Simulation summary

Calculations on CrH (P63/mmc) with r2SCAN meta-GGA yield a rigidity modulus of 99 GPa and a Young's modulus (Y) of 213 GPa.
Calculations on La2Cu2O5 (I41/amd) with r2SCAN meta-GGA yield a magnetization M of 0.0 Bohr magnetons per atom.
Calculations on Li3AuC4 (C2/m) with r2SCAN meta-GGA yield a magnetization M of 0.0 Bohr magnetons per atom.
With r2SCAN+U, we obtain for CaNiO3 (C2/m) a magnetization M of 0.0 Bohr magnetons per atom.
With r2SCAN+rVV10, we obtain for Na2Li5F7 (P-1) a K_0 of 39 GPa.
With HSE06 hybrid DFT, we obtain for ordered CsLiO2H (Immm) a theoretical min. direct gap of 3.96 eV.
Calculations on ordered Hf0.5Ti0.5O2 (C2/m) with r2SCAN meta-GGA yield a magnetization M of 0.0 Bohr magnetons per atom.
Calculations on CrB-type YCo with r2SCAN meta-GGA yield a ρ of 5.87 g cm⁻³, an E_compound − E_competing phases of 17 meV/atom, a cohesive energy of 4.52 eV/atom and an electronic DOS g(E_F) of 0.26 per eV per atom.